Computed values

## BiSbSeS2 in P3m1
r²SCAN+D4 results
formation enthalpy: -0.33 eV atom⁻¹

## ordered Rb0.5Li0.5Cl in Cmcm
r2SCAN results
formation enthalpy: -2.16 eV atom⁻¹

## In2Mg2Ba in I4/mmm
r²SCAN+rVV10 results
formation enthalpy: -0.42 eV atom⁻¹

## RhTlO3 in R3c
r2SCAN results
formation enthalpy: -0.83 eV atom⁻¹